crystal; symmetry; system; method; D(E) averaged from about 0.4 eV below to about 0.4 eV above EF [states/eV per atom]
AgO; P42/mmc; F substituting for O, 1 in 16; DFT (PBE); 0.510
TiIrO₄; Cmmm, #65; indium substituting for iridium (InIr), 1-in-4 replacement; vdW-DF-cx; 0.356